First-principles data

We ran PBEsol ΔSCF on r2SCAN+rVV10 geometries on a Hf atom (in C12H30HfN3; bonded to 3 N and C, and to 2 O of the surface) of the adsorbed product of the step O-H* + Hf(NEt2)4 → O-Hf(NEt2)3* + HNEt2 on OH-terminated m-HfO2(-111) (terminal OH: 2.3 nm⁻², bridging OH: 2.3 nm⁻²) (coverage 0.76 per nm²) (remark: its lab check passed, but had no case like this; the product may have lower forms; less sure for a transition metal in a compound) and found that its core-level Hf 4f7/2 binding-energy shift (relative to the substrate's own line) is -0.63 eV.

When a Hf atom (in C7H13HfN2; bonded to 2 N and 5 C, and to O of the surface) of the adsorbed product of the step O-Hf(C5H5)(NMe2)2* + NH3 → O-Hf(C5H5)(NH2)(NMe2)* + HNMe2 (earlier: HfCp(NMe2)3 binds at O-H and loses NMe2 as HNMe2) on α-cristobalite SiO2(101) surface with 4.9 single silanol groups per nm² (coverage 0.61 per nm²) is calculated with r2SCAN ΔSCF on r2SCAN+rVV10 geometries (remark: not checked against measurements; the product may have lower forms; less sure for a transition metal in a compound), the core-level Hf 4f7/2 binding-energy shift (relative to Hf bonded to 3 N and 5 C in gaseous HfCp(NMe2)3) is 1.28 eV, the initial-state part of the Hf 4f7/2 shift (relative to Hf bonded to 3 N and 5 C in gaseous HfCp(NMe2)3) is 1.57 eV and the final-state (screening) part of the Hf 4f7/2 shift (relative to Hf bonded to 3 N and 5 C in gaseous HfCp(NMe2)3) is -0.29 eV.